amorphous form of InGaZnO$_4$, In atom (with a share of the trapped electrons; neighbours O at 2.09, 2.13, 2.18 and 2.42 Å; nearest metal Zn at 2.67 Å; 1.81 Å from the defect) at an O vacancy (charge 0; the missing O was bonded to 2 In, 1 Ga and 1 Zn; nearest metals In at 1.8 Å, Zn at 1.9 Å, Ga at 2.2 Å, In at 2.7 Å and Zn at 3.2 Å); r2SCAN ΔSCF (remark: not checked against measurements; a learned potential made the glass); core-level In 3d binding-energy shift (relative to its element's mean in the defect-free film) -0.92 eV
bixbyite In$_2$O$_3$, interstitial oxygen (O$_\text{i}$), charge 0, atom: In with 7 O at 2.16 to 2.24 Å, 2.2 Å from the defect; HSE06 ΔSCF on r2SCAN geometries (remark: such values missed their lab check, which had only other elements); core-level In 3d binding-energy shift (relative to the same site in the perfect crystal) -0.04 eV; core-level In 3d binding-energy shift (relative to the mean over In's sites in the perfect crystal) -0.02 eV